Compound & Space group & System & Theory & Remark & Direction-averaged hole mass m$_{h}$ (harmonic mean) [m₀] \\
\hline
CdHgCl$_{2}$Br$_{2}$ & P2$_{1}$/m & uniaxial strain ∥ [010]: +1.6% & PBE+D3(BJ) & doubtful & 1.253 \\